With PBEsol, we obtain for Al$_{4}$Ga$_{4}$Fe$_{7}$ (P$\bar{4}$3m) a magnetic moment of 0.26 μB/atom.
With r2SCAN, we obtain for Sr3BiO5 (P1) a formation energy per atom of -2.35 eV per atom.
Calculations on CoMnO3 (R-3) with r²SCAN+U yield a formation energy per atom of -1.68 eV per atom.
With r2SCAN, we obtain for Pd$_{21}$Mn$_{11}$ (P4/mmm) a formation energy per atom of -0.44 eV per atom.